- RuAuZn (#129): r2SCAN shear modulus 51.7 GPa, Young's modulus 141 GPa, Poisson ratio 0.36, density 13.5 g/cm³, hydrostatic bulk modulus 167 GPa, universal anisotropy index 1.2
- Cs2KNa2ReO6 (C2/m): r2SCAN electron mass (at 7° from c) 0.87 m_e, electron mass (at 7° from the normal to the bc plane) 2.4 m_e, electron mass (along b) 3.9 m_e
- La3Pd8Au (#160): r2SCAN bulk modulus 109 GPa
- La2Cu4Zn5 (Fmmm): r2SCAN (remark: metallic, and in good metals electrons carry most of the heat) bulk over shear modulus 2.30, longitudinal sound speed 4.33 km/s, transverse sound speed 2.27 km/s, mean sound speed 2.54 km/s, Debye temperature 291 K, minimum lattice thermal conductivity 0.73 W/(m K)
- Sr3Ir2In3 (#12): r2SCAN interband ε2 (0.5 eV) 64, interband ε2 (0.75 eV) 38, interband ε2 (1 eV) 28, interband ε2 (1.25 eV) 24, interband ε2 (1.5 eV) 19, interband ε2 (2 eV) 11
- YScAgZn (#216): r2SCAN states at the Fermi level 0.76 per eV per atom
- La2AgSn3 (#69), 119Sn Mössbauer spectrum: r2SCAN mean isomer shift against CaSnO3 or SnO2 1.81 mm/s
- LaPuCd2Sb2O2 (#99): r2SCAN energy of formation -1.77 eV per atom
- Sc5MgPt6 (#71): r2SCAN reflectance (450 nm) 25 %, reflectance (550 nm) 56 %, reflectance (633 nm) 68 %, reflectance (650 nm) 70 %
- NbNiRh (#38): r2SCAN absorption of a small sphere in water (400 to 700 nm) 8.1 μm²/μm³, absorption of a small sphere in water (700 to 1350 nm) 3.7 μm²/μm³
- Cu2NiO4 (#15): r2SCAN+U computed least direct gap 0.59 eV
- Pd8Al2S (#12): r2SCAN mean Bader charge (Pd) -0.44 e, mean Bader charge (Al) 1.94 e, mean Bader charge (S) -0.38 e